DFT results

* an α-In2Se3-type monolayer of In2Se3, at +4% biaxial strain, relaxed from a polar start, fourfold metal below and sixfold above: DFT (PBEsol) (remark: not checked against measurements) E$_{VBM}$ − E$_{vac}$ (top side) -6.515 eV, CBM vs. vacuum (top surface) -5.881 eV
* 5-layer stack of BN in Ab Bc Ab Ba Cb stacking, stacking listed bottom to top, anions in uppercase: rev-vdW-DF2 with spin-orbit coupling (remark: not checked against measurements) K-point valence band edge referenced to the upper vacuum level -6.038 eV, proportion of the valence-band-edge state localised in layer 1 from the bottom 0.00 %, proportion of the valence-band-edge state localised in layer 2 from the bottom 0.00 %, proportion of the valence-band-edge state localised in layer 3 from the bottom 0.00 %, proportion of the valence-band-edge state localised in layer 4 from the bottom 0.00 %, proportion of the valence-band-edge state localised in layer 5 from the bottom 100 %
* a parallel bilayer of WS2 in AbA BcB stacking, under a vertical pressure of 1 GPa, sites lettered from the bottom, anions in capitals: rev-vdW-DF2 with spin-orbit coupling (remark: not checked against measurements) valence band edge E$_v$ at the zone centre relative to the vacuum above the top surface -5.508 eV, proportion of the valence-band-edge state localised in layer 1 from the bottom 46 %, proportion of the valence-band-edge state localised in layer 2 from the bottom 54 %, conduction band minimum at 0.53 of the way along Γ–K relative to the top vacuum level -4.312 eV, CBM weight on layer 1 from the bottom 64 %, CBM weight on layer 2 from the bottom 36 %
* SnS-type monolayer SnS, under +4% uniaxial strain along the armchair direction, zigzag lattice constant fixed, relaxed from a polar initial structure: HSE06 on r²SCAN+rVV10 geometries (remark: not checked against measurements) valence band edge E$_v$ at the zone centre relative to the vacuum above the top surface -5.255 eV, conduction band minimum at 0.80 of the way along Γ–Y relative to the top vacuum level -2.980 eV
* a parallel bilayer of InSe in AbbA BccB stacking, at +2% biaxial strain, sites lettered from the bottom, anions in capitals: rev-vdW-DF2 (remark: not checked against measurements) E$_{VBM}$ − E$_{vac}$ (top side) -5.761 eV, CBM vs. vacuum (top surface) -5.106 eV
* 3R-stacked bilayer WSe$_2$ (AbA BcB), in-plane lattice strained +4% along both axes, site letters run upward, cations lowercase and anions uppercase: optB86b-vdW (remark: not checked against measurements) E$_{VBM}$ − E$_{vac}$ (top side) -5.032 eV, CBM vs. vacuum (top surface) -4.327 eV
* a parallel bilayer of MoS2 in AbA BcB stacking, at +1% biaxial strain, sites lettered from the bottom, anions in capitals: optB86b-vdW (remark: not checked against measurements) E$_{VBM}$ − E$_{vac}$ (top side) -5.642 eV, CBM vs. vacuum (top surface) -4.577 eV
* a 4-layer stack of H-MoTe2 in AbA CaC AbA BcB stacking, sites lettered from the bottom, anions in capitals: rev-vdW-DF2 (remark: not checked against measurements) E$_{VBM}$ − E$_{vac}$ (top side) -5.063 eV, CBM vs. vacuum (top surface) -4.225 eV